Calculated properties

[GGA-PBEsol] ordered AlP0.5Sb0.5 [R3m, rhombohedral], under an applied pressure of 1 GPa: theoretical minimum direct energy gap = 0.399 eV